Pca2₁ Hf₀.₇₅Zr₀.₂₅O₂ with 3.12% Ti on the cation sites, no applied stress, random alloy modelled by one Hf₂₃Zr₈TiO₆₄ SQS, single-domain, axis convention: 1 the longest axis, 3 parallel to P on the fluorite-referenced branch; PBEsol (remark: not checked against measurements); elastic constant C44: 87 GPa; elastic constant C55: 87 GPa; elastic constant C66: 129 GPa
a single Ta adatom on Pt(100); transition-state theory on PBEsol with r2SCAN+rVV10's prefactor (remark: the same calculation in r2SCAN+rVV10 missed its lab check on barriers; the adatom is metastable, as it's lower once it enters or rearranges the surface); rate per path of hopping in the easiest direction (25 °C): 1.4e-23 s⁻¹; rate per path of hopping in the easiest direction (100 °C): 1.7e-16 s⁻¹; rate per path of hopping in the easiest direction (250 °C): 2.1e-08 s⁻¹; rate per path of hopping in the easiest direction (400 °C): 0.00064 s⁻¹
amorphous In-Ga-Zn oxide (In:Ga:Zn = 3:1:2), O atom (bonded to 2 In and 2 Zn; 3.04 Å from the defect) at an O vacancy (charge +2; the missing O was bonded to 2 In and 1 Zn; nearest metals Zn at 2.2 Å, In at 2.6 Å, In at 2.6 Å, Zn at 2.9 Å and In at 3.1 Å); LAK on r2SCAN geometries (remark: such values missed their lab check; a learned potential made the glass); quadrupole coupling C_Q of ¹⁷O: -1.80 MHz
SiH3SiH2SiH2 adsorbed on Ni-terminated δ-Ni2Si(100) (axes b < a < c) precovered with 5.7 CO per nm², 1.05 nm² cell; optB88-vdW//rev-vdW-DF2 (remark: the same calculation in rev-vdW-DF2 missed its lab check on clean surfaces; the layer rearranges into a higher form than its reference, and a lower one may exist); formation energy (against SiH4(g) and H2(g)): -1.45 eV
the aqueous cleavage of the Si-N bond of SiF3-NHSi(NH2)3 (a cluster model of silicon nitride) by acid hydrolysis with H3O⁺, 3 further explicit waters, etchant at 1 mol/L, associative path; PBE0-D3(BJ)/SMD//B3LYP-D4 (remark: this method missed its lab check; ωB97M-V's Si-N barriers are far below those from measured etch rates); Gibbs energy barrier at 25 °C (largest rise from the reactants or any minimum reached first): 25.4 kJ/mol; log10 of the Eyring rate per bond in s⁻¹ (25 °C, 1 mol/L of etchant): 8.3
hydroxylated (001)-oriented monoclinic ZrO₂ surface with 7.5 × 10¹⁴ bridging OH/cm², loss peak (mostly the bend of OH bonded to two Zr) in the infrared difference spectrum (after less before, reacting groups only, field normal to the surface, 20 cm-1 line width) of the step O-H* + SiMe3(NMe2) → O-SiMe3* + HNMe2, lateral cell size 1.1 nm²; r2SCAN+rVV10 (remark: not checked against measurements; the product may have lower forms); infrared intensity lost (per cell, as that of one line of the same height): 4.3 km/mol
a-InGaZnO₄ cooled at a rate of 3 × 10¹² K/s, O atom (bonded to 2 In, 1 Ga and 1 Zn; 3.35 Å from the defect) at an O vacancy holding one H (charge -1; as H on metal; the missing O was bonded to 1 In, 1 Ga and 2 Zn; nearest metals Zn at 1.3 Å, Ga at 1.9 Å, Zn at 1.9 Å, In at 2.6 Å and Ga at 3.2 Å); r2SCAN (remark: such values missed their lab check; a learned potential made the glass; it may ionize in a larger cell; metals trap two of the electrons, and in HSE06 such forms are almost never as stable as charge +1); quadrupole coupling C_Q of ¹⁷O: 5.24 MHz; field-gradient asymmetry η: 0.59
fluorinated m-HfO₂(-111) (18.3 F/nm²), one impact of a neutral 25 eV Ar atom, 55° from the surface normal, b = 1.61 Å from F (1.2 Å above the top) and b = 1.79 Å from F (0.3 Å above the top), T_slab = 0 K, depth below the uppermost host atom, negative above; r2SCAN molecular dynamics (remark: one trajectory, not a mean); kinetic energy of the slab (at 1.2 fs): 0.00 eV; kinetic energy of the slab (at 7.1 fs): 0.00 eV; kinetic energy of the slab (at 13 fs): 0.00 eV; kinetic energy of the slab (at 18.9 fs): 0.01 eV; kinetic energy of the slab (at 24.9 fs): 0.04 eV; kinetic energy of the slab (at 30.8 fs): 0.11 eV
α-cristobalite SiO₂(101) with a single-silanol density of 4.9 nm⁻², band of the skeletal bend at N bonded to two C and Hf (mixed with the skeletal bend at Hf bonded to N and four O; one mode per cell) at the reacting site before the step O-Hf(NEtMe)(OH)2* + H2O → O-Hf(OH)3* + HNEtMe (earlier: Hf(NEtMe)4 binds at O-H and loses NEtMe as HNEtMe, then H2O replaces the grafted group's NEtMe with OH, releasing HNEtMe (twice)), lateral cell size 1.6 nm²; r2SCAN+rVV10 (remark: such values missed their lab check in r2SCAN+rVV10); harmonic wavenumber: 436 cm-1; harmonic wavenumber with D in place of H: 388 cm-1
N at the Σ19 (116)[1-10] symmetric tilt grain boundary in bcc W, interstitial, 3.23 solute atoms per nm²; LAK + Landauer transport (remark: the same calculation in r2SCAN missed its lab check on pure metals' clean boundaries; the functionals differ widely on the added resistance; may not be converged); specific resistance added to the clean boundary's: -0.23 fΩ m²; specific resistance: 1.34 fΩ m²; mean electron reflection probability: 50.9 %; Landauer conductance per area: 0.3795 ×10¹⁵ S/m²
Si(111):H (1 H per top Si), etch step (*Si)SiBr3 + H(g) → *Si• + SiHBr3(g) (H• breaking the last Si-Si back bond), periodic slab with a lateral area of 1.15 nm²; r2SCAN+rVV10 (remark: its k-points omit Γ, so the gap may be too wide); calculated gap of the thin slab with its surface states (before the step): 1.43 eV; calculated gap of the thin slab with its surface states (after the step, with any gaseous product gone): 1.11 eV
bare Si₀.₅Ge₀.₅(100) slab with surface dimers buckled in a p(2 × 2) pattern, surface Si atom (bonded to Si and 2 Ge, and to In of the adsorbate; 0.4 Å below the adsorbate-free surface's top heavy atom) beside reacted InMe3 (split into CH3In (on Ge and Si), CH3 (on Ge) and CH3 (on Si)), adsorbed at an areal density of 0.82/nm²; HSE06 ΔSCF on r2SCAN+rVV10 geometries (remark: its lab check passed, but had no case like this; one random arrangement of the alloy; other products may be lower); core-level Si 2p3/2 binding energy (from the vacuum level of the adsorbate-free surface, calibrated to one measured line): 104.13 eV; core-level Si 2p3/2 binding-energy shift (relative to the substrate's own line): -0.10 eV
wurtzite GaN with Ca on 8.33% of the cation sites and Nb on 4.17% of the cation sites, stress-free, one quasi-random Ga42Ca4Nb2N48 cell, lowest unconstrained path found for polarization reversal in 48 formula units; LDA (remark: not checked against measurements); switching barrier: 97.4 meV per formula unit
metathesis reaction GaF₃ + SiH₂I₂ → GaF₂I + SiH₂FI in the gas phase; PBE0-D3(BJ)//ωB97X-D3(BJ) (remark: not checked against measurements); activation enthalpy at 298 K (from separated reactants, singlet path): -43.4 kJ/mol
ordered Ga₀.₅Al₀.₅Sb (space group P-4m2, #115), Cd dopant on a Ga site, alloy with an ordered atomic arrangement; r2SCAN+rVV10; Bader charge of the Cd atom (defect charge -1): 0.29 e
reaction AlH3(N(CH3)3)* → AlH3* + N(CH3)3* on Al/Sc-terminated Al3Sc(111) precovered with 3.0 (Cp) per nm², simulation cell of 2.03 nm² in the surface plane; r2SCAN+rVV10//rev-vdW-DF2 (remark: the same calculation in rev-vdW-DF2 missed its lab check on clean surfaces' barriers; the surface itself rearranges; may include a further rebuilding of the surface; no saddle was found on the path); energy of the proposed path's top above the adsorbed reactant: 0.68 eV
beta-Si3N4 (space group P63/m), Si on N's site next to Si on N's site, charge -1, spin 1/2, on the N site with 3 Si at a mean 1.73 Å and the N site with 3 Si at a mean 1.73 Å, about C1 symmetry, nucleus: Si with 3 N at 1.75 to 1.81 Å and 1 Si at 2.17 Å, with the most spin; PBEsol on HSE06 geometries (remark: this charge is never the stable one; the isotropic part lacks core polarization); isotropic ²⁹Si hyperfine coupling a: -93.0 MHz; axial ²⁹Si hyperfine coupling b (A∥ = a + 2b): -16.5 MHz
ordered Hf₀.₅Zr₀.₅O₂ (space group Pc, #7), C dopant on an O site complexed with a Sc dopant on a Hf site, polar o-phase, (001) planes stacked Hf/Zr/Hf/Zr, q = +1, O site with 2 × d(Hf–O) of 2.04–2.13 Å and 1 × d(Zr–O) of 2.17 Å; r2SCAN (remark: such values missed their lab check; the ground state's spin is unsure); initial-state O 1s binding-energy shift from the perfect crystal (one atom 1.8 Å from the defect's centre): 1.58 eV; initial-state O 1s binding-energy shift from the perfect crystal (one atom 2.3 Å from the defect's centre): 0.04 eV; initial-state O 1s binding-energy shift from the perfect crystal (one atom 2.4 Å from the defect's centre): 1.58 eV; initial-state O 1s binding-energy shift from the perfect crystal (one atom 2.6 Å from the defect's centre, the lower in value of 2 sorts there): -0.05 eV; initial-state O 1s binding-energy shift from the perfect crystal (one atom 2.6 Å from the defect's centre, the higher in value of 2 sorts there): 0.09 eV; initial-state O 1s binding-energy shift from the perfect crystal (one atom 3.0 Å from the defect's centre): 0.23 eV
4H-SiC, S dopant on a Si site, 4H polytype, charge -1, spin 1/2, on the quasi-cubic site of Si, about Cs symmetry, nucleus: Si with 4 C at 1.88 to 1.89 Å, 1.88 Å from the atom with the most spin, mean of 2 alike; PBEsol on HSE06 geometries (remark: the isotropic part lacks core polarization); isotropic ²⁹Si hyperfine coupling a: 4.74 MHz; axial ²⁹Si hyperfine coupling b (A∥ = a + 2b): -1.02 MHz
the reaction TaH(Cp)* → TaH* + (Cp)* on N-terminated ε-TaN(10-11); harmonic transition-state theory on rev-vdW-DF2 (remark: this method missed its lab check on barriers; a much lower path may exist; only an estimate, as no saddle converged); log10 of the forward rate constant in s⁻¹ (200 °C): -9.9; log10 of the forward rate constant in s⁻¹ (300 °C): -5.9; log10 of the forward rate constant in s⁻¹ (400 °C): -3.0; log10 of the backward rate constant in s⁻¹ (300 °C, per site at unit coverages): 3.7
defect complex of C_O and H near the interface of amorphous HfO₂ on amorphous InGaZnO₄, 3.1 Å into the a-InGaZnO₄ from interface 1; HSE06 (remark: one site in one model; includes a wider rearrangement of the stack; its depth differs with its charge; not checked against measurements); binding energy (positive if bound) relative to a free H atom (charge +2 before and after): 1.12 eV; binding energy (positive if bound) relative to a free H atom (charge +1 before and after): 3.84 eV; binding energy (positive if bound) relative to a free H atom (charge 0 before and after): 2.75 eV
Ni(CH3C(O)CHC(CH2)O)(acac) adsorbed on Al-terminated NiAl(100), acac: acetylacetonate; rev-vdW-DF2 (remark: some starts fell apart, so it may be short-lived); Ni-O bond length within the adsorbate: 1.98 Å
SnSSe/ZrSe₂ heterobilayer (SnSSe on top, S-Sn-Se from the bottom) with the top layer slid 7/12 of the long cell diagonal from AbC CbA stacking, in-plane positions lettered from the bottom up, anions as capitals, layers strained to match, AbC AcB corresponds to 1/3; r2SCAN+rVV10 (remark: not checked against measurements); energy relative to AbC AcB stacking: 17.00 meV per unit cell; interlayer spacing between the facing atomic planes: 3.167 Å; electrostatic potential step (vacuum above minus below): 240.2 mV
one Pb atom on a free-standing 1H-MoSe₂ sheet with an O impurity on one Se site of the upper surface; r2SCAN+rVV10 (remark: not checked against measurements; assumes that the spin changes freely); barrier to pass through the sheet from where it lands (from above): 5.27 eV; barrier to pass through the sheet from where it lands (from below): 4.91 eV
amorphous In-Zn oxide (In:Zn = 2:1), O atom (neighbours Zn at 1.92 Å (which has 4 O), In at 2.05 Å (5 O), In at 2.12 Å (5 O); 2.5 Å from the defect) at an O vacancy (charge +2; the missing O was bonded to 3 In and 1 Zn; nearest metals In at 2.3 Å, In at 2.5 Å, In at 2.6 Å, In at 2.8 Å and Zn at 2.9 Å); r2SCAN with a full core hole (remark: such values missed their lab check; a learned potential made the glass; includes a lasting rearrangement of the glass); shift of the onset of the O K-edge absorption (relative to the same atom without the defect): -0.30 eV; shift of the centroid of the O K-edge absorption (relative to the same atom without the defect): 0.05 eV
ordered Sc₀.₁₂₅Al₀.₈₇₅N (space group Cm, #8), K dopant on an Al site, alloy with ordered site occupancy, 2a crystallographic site with 4 adjacent nitrogen atoms, 1.91 Å away on average; HSE06; distance from the K atom to its nearest neighbour, N (charge +2): 2.36 Å; displacement of the K atom from the lattice site (charge +2): 0.06 Å; distance from the K atom to its nearest neighbour, N (charge +1): 2.36 Å; displacement of the K atom from the lattice site (charge +1): 0.05 Å; distance from the K atom to its nearest neighbour, N (charge 0): 2.35 Å; displacement of the K atom from the lattice site (charge 0): 0.18 Å
SiHI₂–H bond-breaking step SiH₂I₂* → SiHI₂* + H* on Si-terminated NbSi₂(10-12) with 7.8 CH₃O nm⁻² preadsorbed, simulation cell of 1.53 nm² in the surface plane; optB88-vdW//rev-vdW-DF2 (remark: not checked against measurements; the surface itself rearranges; it may split as it lands; includes a transfer of charge that depends on the cell, and is probably overstated); reaction energy (each species adsorbed separately): 0.35 eV
single Si vacancy in the near-interface region of HfO₂ on (001)-oriented Si, 1.6 Å into the Si from interface 2, the lower (001) face of Si against HfO2, at a site bonded to 4 Si, Fermi level at the VBM of Si, against Si; r2SCAN (remark: one site in one model; a nearby site is lower; a lower state of another sort isn't counted; includes a wider rearrangement of the stack; not converged with the cell's size; not checked against measurements); formation energy (charge 0): 2.79 eV
AlN(0001) with OH on three of every four top Al atoms and H₂O on the fourth, with adsorbed BCl₃, molecularly adsorbed at 1.00 per nm²; r2SCAN+rVV10 (remark: the slab has an unscreened polarization field; the surface is metastable, as it has a lower form; a bond of the surface opens); net Bader charge on the adsorbate: 0.07 e; vacuum level shift on adsorption: 0.97 eV
HCl_ads → Cl_ads + H_ads on RuAl(110), Al/Ru-terminated; harmonic transition-state theory on optB88-vdW//rev-vdW-DF2 (remark: the same calculation in rev-vdW-DF2 missed its lab check on barriers; the saddle is mainly another motion than the bond's breaking); log10 of the forward rate constant in s⁻¹ (200 °C): 12.9; log10 of the forward rate constant in s⁻¹ (300 °C): 12.9; log10 of the forward rate constant in s⁻¹ (400 °C): 12.9; log10 of the backward rate constant in s⁻¹ (300 °C, per site at unit coverages): -0.2; log10 of the reaction probability per collision from the gas (300 °C): 0.0
unsupported w-GaN(0001) film (P6_3mc, 10 cation layers), 2×2 lateral cell, N³⁻-rich positive face and N³⁻-deficient negative face, 1 ions each per 35 Å² cell; r2SCAN+rVV10 (remark: not checked against measurements; unsure, as the film's gap is nearly or fully closed in r2SCAN+rVV10; rough); energy of a triplet state above the singlet: 0.9 eV
gas-phase reaction CHCCHCCO → CHCCHC + CO; ωB97M-V//PBE0-D3(BJ) (remark: not checked against measurements; a species has a lower, rearranged form); reaction enthalpy at 298 K: 378.8 kJ/mol